DFT-r2SCAN run on Nb2NiGe2 (space group C2/m) finished: calculated density = 8.56 g/cc, cohesive energy (E_coh) = 5.52 eV per atom, electronic density of states at the Fermi level N(E_F) = 0.209 per eV per atom
r²SCAN+rVV10 run on AuVP2Se6 (space group P1) finished: calculated density = 5.54 g/cc, cohesive energy (E_coh) = 3.50 eV per atom
r²SCAN+rVV10 run on HgBeTe2 (space group I-42d) finished: calculated density = 6.94 g/cc, E_hull (compound itself excluded from the hull) = 13 meV atom⁻¹, cohesive energy (E_coh) = 2.69 eV per atom
DFT-r2SCAN run on LaMn4Si2 (space group Cmmm) finished: calculated density = 5.54 g/cc, E_hull (compound itself excluded from the hull) = 41 meV atom⁻¹, cohesive energy (E_coh) = 4.15 eV per atom, electronic density of states at the Fermi level N(E_F) = 0.53 per eV per atom